Simulation summary

Calculations on BaSrZnSe3 (Pnma) with r²SCAN+rVV10 yield a quadrupole coupling size (Sr) of 23.4 MHz, a highest NQR line (Sr) of 3.77 MHz, a field gradient Vzz (Zn) of -3.21 ×10²¹ V/m², a field gradient's asymmetry (Zn) of 0.05, a quadrupole coupling size (Zn) of 9.47 MHz and a highest NQR line (Zn) of 2.84 MHz.

Calculations on SnNi15Fe4 (P4/mmm) with DFT (r2SCAN) yield a mean Bader charge (Fe) of 0.53 e, a mean Bader charge (Ni) of -0.18 e and a mean Bader charge (Sn) of 0.55 e.

With DFT (r2SCAN), we obtain for ZnAu2Pd6 (C2/m) a mean Bader basin volume (Pd) of 15.4 Å³, a mean Bader basin volume (Au) of 17.2 Å³ and a mean Bader basin volume (Zn) of 11.2 Å³.

Calculations on SrTiP2O8 (C2/m) with DFT (r2SCAN) yield a nearest neighbours (P–O) of 1.51 Å, a nearest neighbours (Ti–O) of 1.88 Å and a nearest neighbours (Sr–O) of 2.61 Å.

With DFT (r2SCAN), we obtain for Ba2Co2Ge2C (P-1) a volume of 21.7 Å³/atom.

Calculations on In4Pd2MgCa (Amm2) with DFT (r2SCAN) yield a plasma frequency of 4.82 eV, a rms Fermi velocity of 7.59 ×10⁵ m/s, a resistivity times mean free path of 17.2 ×10⁻¹⁶ Ω m², a lowest plasma frequency of 4.24 eV, a highest plasma frequency of 5.50 eV and a resistivity times mean free path along best axis of 13.7 ×10⁻¹⁶ Ω m².

With DFT (r2SCAN), we obtain for EuSr2TeO6 (P2_1/c) an electrons per atom (filled shells, Te 5p) of 1.3, a band centre from the Fermi level (filled shells, Te 5p) of -8.34 eV, an electrons per atom (filled shells, O 2p) of 5.0 and a band centre from the Fermi level (filled shells, O 2p) of -5.37 eV.

Calculations on Al2Bi2K2O7 (P-3m1) with DFT (r2SCAN) yield a nearest neighbours (Al–O) of 1.74 Å, a nearest neighbours (Bi–O) of 2.05 Å and a nearest neighbours (K–O) of 2.88 Å.